{"compound": "Ba2Bi2O5", "space_group": "P2_1/c", "method": "r2SCAN", "ε_∞ (r2SCAN)": 4.76}
{"compound": "(211)-oriented Cu4MgSn surface", "space_group": "F-43m", "method": "r2SCAN", "surface energy per unit area [J/m^2]": 1.4}
{"compound": "BaBi2Pb2", "space_group": "R-3m", "method": "r2SCAN+rVV10", "equilibrium crystal shape (ECS) elongation": 1, "degree of flatness of the equilibrium particle shape": 1.65, "surface area fraction of the dominant form on the equilibrium crystal shape [%]": 37, "mean surface energy of the equilibrium morphology [J/m^2]": 0.40, "formation energy at a particle size of 5 nm [eV/atom]": -0.357, "sphericity (Wulff construction)": 0.84}
{"compound": "Al2GeSe", "space_group": "I-42d", "method": "r2SCAN", "DOS effective mass of electrons m_de [mₑ]": 0.61, "DOS effective mass m_d* for holes [mₑ]": 2.10, "minimum energy separation to the next conduction band for states near the CBM [eV]": 0.00, "electron effective mass in the lightest direction [mₑ]": 0.36, "largest principal value of the conduction-band effective mass tensor [mₑ]": 0.45, "energy of the lowest opposite-spin conduction state above the conduction band minimum [eV]": 0.00}
{"compound": "AuNb2Ta", "space_group": "Cmmm", "method": "r2SCAN", "calculated density [g cm⁻³]": 13.21, "energy relative to competing phases [meV per atom]": 17, "crystal binding energy relative to isolated atoms [eV/atom]": 6.18, "N(E_F) [per eV per atom]": 0.66}
{"compound": "SnGe2Si", "space_group": "I-42d", "system": "interstitial P", "method": "a hydrogen-like model (on r2SCAN's band mass)", "remark": "a hydrogen-like estimate", "acceptor energy level E_A measured from the top of the valence band [eV]": 0.01, "energy separation between the deepest defect level and the nearest band edge [eV]": 0.01}
{"compound": "GaGeNaS4", "space_group": "P2_1/c", "method": "HSE06", "computed minimum vertical gap between the valence and conduction bands [eV]": 3.72, "computed E_g (with SOC) [eV]": 3.67}
{"compound": "ScWB3", "space_group": "Cmcm", "system": "(111) surface", "method": "r2SCAN", "E_vac − E_F [eV]": 4.0}